Computed values

KCdFeCl5 (C2/c)
functional: HSE06
computed direct band gap: 3.63 eV

epsilon-LiVO(PO4)
functional: HSE06
computed direct band gap: 3.22 eV

CsScGeTe3 (P21/m)
functional: r²SCAN+rVV10
computed direct band gap: 0.95 eV
computed band gap including spin-orbit coupling: 0.74 eV

KCdCrCl6 (P-31c)
functional: HSE06
computed direct band gap: 4.23 eV

CoFe2V3(PO4)6 (P1)
functional: r²SCAN+U
computed direct band gap: 0.64 eV

Ba2Cu3O6 (Fmmm)
functional: HSE06
computed direct band gap: 0.29 eV

Sb2AsS2 (C2/m)
functional: HSE06
computed direct band gap: 0.84 eV
computed band gap including spin-orbit coupling: 0.59 eV
computed minimum direct band gap with spin-orbit coupling: 0.73 eV

SrCaSi (Pnma)
functional: GW (G0W0 from r²SCAN)
computed direct band gap: 1.02 eV
QP weight at the VBM: 0.72
quasiparticle renormalization factor Z at the CBM: 0.74
computed band gap including spin-orbit coupling: 1.00 eV
computed minimum direct band gap with spin-orbit coupling: 1.02 eV

KCu2Br2Cl (Cmcm)
functional: r²SCAN+rVV10
computed direct band gap: 2.17 eV

C16H14N4O5 (P-1)
functional: HSE06
computed direct band gap: 3.46 eV
computed band gap including spin-orbit coupling: 3.41 eV

KHgCrCl6 (P-31c)
functional: r²SCAN+U+rVV10
computed direct band gap: 2.85 eV
computed band gap including spin-orbit coupling: 2.80 eV

C12H15N3S2 (Cc)
functional: HSE06
computed direct band gap: 3.85 eV
computed band gap including spin-orbit coupling: 3.83 eV

HoYCBr2 (P3m1)
functional: r²SCAN+rVV10
remark: 4f levels left out
computed direct band gap: 1.15 eV

C6H11NO3 (P2_1)
functional: HSE06
computed direct band gap: 7.02 eV
computed band gap including spin-orbit coupling: 6.94 eV

LiBaLaS3 (Pnma)
functional: HSE06
computed direct band gap: 2.73 eV
computed band gap including spin-orbit coupling: 2.70 eV

Sc(SeH)Se (Pmn2_1)
functional: HSE06
computed direct band gap: 2.03 eV
computed band gap including spin-orbit coupling: 1.53 eV